Calculated properties

Calculations on the surface reaction RhCl(PF<sub>3</sub>)_ads → RhCl_ads + PF<sub>3</sub>_ads on Rh(111) with a N precoverage of 6.0 × 10¹⁴ atoms/cm² (lateral cell area: 1.01 nm²) with harmonic transition-state theory on RPBE//rev-vdW-DF2 (remark: the layer has a lower arrangement that the search missed) yield a 200 °C forward rate constant, log10(k/s⁻¹) of -2.8, a 300 °C forward rate constant, log10(k/s⁻¹) of -0.1 and a 400 °C forward rate constant, log10(k/s⁻¹) of 1.7.
With harmonic transition-state theory on r2SCAN+rVV10//rev-vdW-DF2, we obtain for the TaN(10-11) surface reaction Ta(CH<sub>3</sub>)<sub>2</sub>(NH<sub>3</sub>)Cl<sub>2</sub>* → Ta(CH<sub>3</sub>)<sub>2</sub>(NH<sub>2</sub>)Cl<sub>2</sub>* + H* (ε phase, N-terminated slab) (remark: the same calculation in rev-vdW-DF2 missed its lab check on barriers; further bonds break past the saddle) a 200 °C forward rate constant, log10(k/s⁻¹) of 4.0, a 300 °C forward rate constant, log10(k/s⁻¹) of 5.5, a 400 °C forward rate constant, log10(k/s⁻¹) of 6.6 and a common logarithm of the rate constant of the back reaction in s⁻¹ per site, at 300 °C and unit coverages of -4.4.
Calculations on the reaction Ir(CH3C(O)CC(CH3)O)(CO)2* → Ir(CO)2* + CH3C(O)CC(CH3)O* on Ir(111) with harmonic transition-state theory on RPBE//rev-vdW-DF2 yield a 200 °C forward rate constant, log10(k/s⁻¹) of 11.5, a 300 °C forward rate constant, log10(k/s⁻¹) of 11.9, a 400 °C forward rate constant, log10(k/s⁻¹) of 12.2 and a common logarithm of the rate constant of the back reaction in s⁻¹ per site, at 300 °C and unit coverages of 7.8.
With harmonic transition-state theory on RPBE//rev-vdW-DF2, we obtain for loss of one I atom from adsorbed SiCl<sub>2</sub>I<sub>2</sub> to the surface, forming SiCl<sub>2</sub>I* and I*, on Si-terminated CoSi<sub>2</sub>(111) (remark: the reactant is unbound in this method, so this means little) a 200 °C forward rate constant, log10(k/s⁻¹) of 7.0, a 300 °C forward rate constant, log10(k/s⁻¹) of 8.1 and a 400 °C forward rate constant, log10(k/s⁻¹) of 8.8.
With harmonic transition-state theory on r2SCAN+rVV10//rev-vdW-DF2, we obtain for the dissociation step *CH<sub>3</sub>NH → *CH<sub>3</sub> + *NH on the (0001) facet of Ru (remark: the same calculation in rev-vdW-DF2 missed its lab check on barriers) a 200 °C forward rate constant, log10(k/s⁻¹) of -0.1, a 300 °C forward rate constant, log10(k/s⁻¹) of 2.2, a 400 °C forward rate constant, log10(k/s⁻¹) of 3.9 and a common logarithm of the rate constant of the back reaction in s⁻¹ per site, at 300 °C and unit coverages of -8.2.
With harmonic transition-state theory on RPBE//rev-vdW-DF2, we obtain for the reaction CCO* → C2* + O* on Cu(111) a 200 °C forward rate constant, log10(k/s⁻¹) of -24.4, a 300 °C forward rate constant, log10(k/s⁻¹) of -18.1, a 400 °C forward rate constant, log10(k/s⁻¹) of -13.6 and a common logarithm of the rate constant of the back reaction in s⁻¹ per site, at 300 °C and unit coverages of 0.2.
With harmonic transition-state theory on rev-vdW-DF2, we obtain for F transfer from adsorbed SiCl<sub>3</sub>F to the Mo/Si-terminated tetragonal MoSi<sub>2</sub>(110) surface to give SiCl<sub>3</sub>* and F* (remark: this method missed its lab check on barriers; only an estimate, as no saddle converged) a 200 °C forward rate constant, log10(k/s⁻¹) of 2.5, a 300 °C forward rate constant, log10(k/s⁻¹) of 4.3, a 400 °C forward rate constant, log10(k/s⁻¹) of 5.6, a common logarithm of the rate constant of the back reaction in s⁻¹ per site, at 300 °C and unit coverages of 7.2 and a log10 of the reaction probability per incident gas molecule at 300 °C of 0.0.
Calculations on SiBr<sub>3</sub>* → SiBr<sub>2</sub>* + Br* on Si-terminated TiSi(210) (b < c < a) with harmonic transition-state theory on optB88-vdW//rev-vdW-DF2 (remark: the same calculation in rev-vdW-DF2 missed its lab check on barriers) yield a 200 °C forward rate constant, log10(k/s⁻¹) of 12.0, a 300 °C forward rate constant, log10(k/s⁻¹) of 12.1, a 400 °C forward rate constant, log10(k/s⁻¹) of 12.2 and a common logarithm of the rate constant of the back reaction in s⁻¹ per site, at 300 °C and unit coverages of 9.7.
With harmonic transition-state theory on RPBE//rev-vdW-DF2, we obtain for Mo(NH<sub>2</sub>)Cl<sub>5</sub>* → Mo(NH)Cl<sub>5</sub>* + H* on the Mo/N-terminated β-Mo<sub>2</sub>N(001) surface a 200 °C forward rate constant, log10(k/s⁻¹) of -1.3, a 300 °C forward rate constant, log10(k/s⁻¹) of 1.3, a 400 °C forward rate constant, log10(k/s⁻¹) of 3.2 and a common logarithm of the rate constant of the back reaction in s⁻¹ per site, at 300 °C and unit coverages of 2.0.
With harmonic transition-state theory on rev-vdW-DF2, we obtain for the dissociation step *CH<sub>3</sub>C(C)CH → *CH<sub>3</sub>CC + *CH on the (110) facet of Mo (remark: this method missed its lab check on barriers) a 200 °C forward rate constant, log10(k/s⁻¹) of 7.7, a 300 °C forward rate constant, log10(k/s⁻¹) of 8.6, a 400 °C forward rate constant, log10(k/s⁻¹) of 9.2 and a common logarithm of the rate constant of the back reaction in s⁻¹ per site, at 300 °C and unit coverages of 0.9.
With harmonic transition-state theory on optB88-vdW//rev-vdW-DF2, we obtain for the reaction RuH2(PF3)3* → RuH(PF3)3* + H* on Al-terminated RuAl(100) (remark: the same calculation in rev-vdW-DF2 missed its lab check on barriers) a 200 °C forward rate constant, log10(k/s⁻¹) of 11.1, a 300 °C forward rate constant, log10(k/s⁻¹) of 11.4, a 400 °C forward rate constant, log10(k/s⁻¹) of 11.6 and a common logarithm of the rate constant of the back reaction in s⁻¹ per site, at 300 °C and unit coverages of 4.5.
With harmonic transition-state theory on optB88-vdW//rev-vdW-DF2, we obtain for the reaction Ti(N(CH3)2)2Cp(NH)* → Ti(N(CH3)2)2(Cp)* + NH* on N/Ti-terminated TiN(100) (remark: the same calculation in rev-vdW-DF2 missed its lab check on barriers; only an estimate, as no saddle converged) a 200 °C forward rate constant, log10(k/s⁻¹) of -6.6, a 300 °C forward rate constant, log10(k/s⁻¹) of -3.3, a 400 °C forward rate constant, log10(k/s⁻¹) of -1.0 and a common logarithm of the rate constant of the back reaction in s⁻¹ per site, at 300 °C and unit coverages of 3.3.